Calculated properties

crystal; case; method; remark; result
C dangling bond (backed by three Si, a C adatom over a second-layer C) near the interface of nitrided SiO2 on the polar faces of 4H-SiC; 0.4 Å into the amorphous SiO2 from interface 1, the Si face, (0001), of 4H-SiC against nitrided SiO2; HSE06; "one site in one model; one charge is only metastable; this method missed its lab check"; "vertical level above valence band of 4H-SiC (charge -1 to 0) 2.28 eV; relaxation energy after the vertical transition (charge -1 to 0) 0.91 eV; mass-weighted displacement ΔQ between the charge states (0/-1) 2.1 amu^½ Å"
missing O atom near the interface of Al2O3 with 4H-SiC(0001); 4H-SiC(000-1)/a-Al2O3, C face, interface 2, 4.3 Å into a-Al2O3, site coordinated by 3 Al; HSE06; "one site in one model; a metastable level; this method missed its lab check; includes rebonding"; "vertical level above valence band of 4H-SiC (charge +1 to 0) 2.77 eV; relaxation energy after the vertical transition (charge +1 to 0) 1.30 eV; vertical level above valence band of 4H-SiC (charge 0 to +1) 0.13 eV; relaxation energy after the vertical transition (charge 0 to +1) 1.34 eV; mass-weighted displacement ΔQ between the charge states (+1/0) 4.6 amu^½ Å"